Computed values

Crystal  Symmetry  Theory  Result
double perovskite calcium magnesium tungstate  -  an optimally tuned hybrid (PBE-based, with a spin-orbit correction)  calculated difference between the minimum direct gap and the fundamental gap with the optimally tuned hybrid functional 0.05 eV
rhombohedral ZnIn₂GeO₆  R3  an optimally tuned hybrid (PBE-based, with a spin-orbit correction)  calculated difference between the minimum direct gap and the fundamental gap with the optimally tuned hybrid functional 0.12 eV
tetragonal SrCu₂GeS₄  I4̄2m  an optimally tuned hybrid (PBE-based, with a spin-orbit correction)  calculated difference between the minimum direct gap and the fundamental gap with the optimally tuned hybrid functional 0.00 eV
tetragonal Ag₂InGaS₄  I4̄  an optimally tuned hybrid (PBE-based, with a spin-orbit correction)  calculated difference between the minimum direct gap and the fundamental gap with the optimally tuned hybrid functional 0.00 eV
Ba2SrMoO6  P21/c  an optimally tuned hybrid (PBE-based, with a spin-orbit correction)  calculated difference between the minimum direct gap and the fundamental gap with the optimally tuned hybrid functional 0.08 eV
Bi6MoO12  R-3  an optimally tuned hybrid (PBE-based, with a spin-orbit correction)  calculated difference between the minimum direct gap and the fundamental gap with the optimally tuned hybrid functional 0.33 eV
monoclinic Sr₂Ti₃Ta₄O₁₈  P2₁/c  an optimally tuned hybrid (PBE-based, with a spin-orbit correction)  calculated difference between the minimum direct gap and the fundamental gap with the optimally tuned hybrid functional 0.08 eV
hexagonal CaAl₂P₂  P6₃/mmc  an optimally tuned hybrid (PBE-based)  calculated difference between the minimum direct gap and the fundamental gap with the optimally tuned hybrid functional 1.60 eV; optimally tuned short-range exact-exchange fraction 24.6 %; spread Ω of the Wannier function used in the optimal tuning 3.07 Å²